Simulation summary

Q: What does r2SCAN+rVV10 on rescaled r2SCAN geometries give for B trapped at a vacancy of Al in V2AlC (space group P63/mmc) (B next to 6 V and 6 Al) (remark: not checked against measurements)?
A: The interstitial B–vacancy binding energy without zero-point correction (positive = attractive) is 2.73 eV and the zero-point-corrected vacancy binding energy E_bind of interstitial B (ZPE from r2SCAN, positive when binding is favorable) is 2.79 eV.

Task: estimate the r2SCAN+rVV10 on rescaled r2SCAN geometries result for B trapped at a vacancy of C in Ti2CN (space group I41/amd) (B next to 6 Ti) (remark: not checked against measurements; the lone vacancy reconstructs, with one N atom moved from its own site to a site of C).
Answer: interstitial B–vacancy binding energy without zero-point correction (positive = attractive) 4.08 eV and zero-point-corrected vacancy binding energy E_bind of interstitial B (ZPE from r2SCAN, positive when binding is favorable) 4.10 eV

Q: What does DFT-r2SCAN give for vacancy-trapped boron in gold (Au) (space group Fm-3m, cubic) (B adjacent to 5 Au) (remark: not checked against measurements)?
A: The interstitial B–vacancy binding energy without zero-point correction (positive = attractive) is 0.17 eV and the Eb of interstitial B to the vacancy (with ZPE, Eb > 0 for attraction) is 0.17 eV.

Task: estimate the PBEsol on rescaled r2SCAN geometries result for B bound to the Si vacancy in titanium disilicide (TiSi2) (space group Cmcm, orthorhombic) (most stable of the nonequivalent Si vacancy sites, B with 2 Si and 6 Ti neighbors) (remark: not checked against measurements).
Answer: interstitial B–vacancy binding energy without zero-point correction (positive = attractive) 2.86 eV and zero-point-corrected vacancy binding energy E_bind of interstitial B (ZPE from r2SCAN, positive when binding is favorable) 2.91 eV